Calculated properties

compound  functional  remark  site-to-site jump frequency per path along the easiest direction at 25 °C [s⁻¹]  site-to-site jump frequency per path along the easiest direction at 100 °C [s⁻¹]  site-to-site jump frequency per path along the easiest direction at 250 °C [s⁻¹]
lone Ni ad-atom on Rh(111)  transition-state theory on PBEsol  the same calculation in r2SCAN+rVV10 missed its lab check on barriers  7.7e+09  2.4e+10  9e+10